First-principles data

When GaAlPSb [R3m] is calculated with revTPSS, the DOS within ~0.2 eV of E_F is 0.029 states/eV per atom.
When spinel MgGa2O4 [Fd-3m] is calculated with MACE-MPA-0 (machine-learned potential), the atomic volume is 10.8 A^3/atom.
When In3AlP2As2 [No. 25] (biaxially strained by +1.5% in the (001) plane) is calculated with DFT-PBE, the atomic volume is 26.7 A^3/atom.
When YSc2AlN4 [No. 8] is calculated with PET-MAD-S 1.6 (machine-learned potential), the G_VRH is 111.7 GPa and the aggregate Young's modulus Y (VRH) is 275.7 GPa.
We ran DFT-PBE on Cu2Te [No. 15] and found that its energy relative to the Fm-3m phase is 7.77 meV per atom.
We ran PET-MAD-S 1.6 (machine-learned potential) on Cd4Zn3SeTe6 [No. 160] and found that its elastic stiffness c44 is 14.90 GPa.
When CuPt-ordered InGaP2 [R3m] (at 1 GPa) is calculated with HSE06@PBE, the computed minimum direct band gap is 1.530 eV. In the lab, Ga0.5In0.5P (CuPt-ordered, R3m) at ambient pressure shows a band gap of 1.85 eV (298 K, ordered alloy, smallest gap observed).
We ran HSE06@PBE on YAlO3 [No. 167] and found that its computed bandgap energy is 7.05 eV.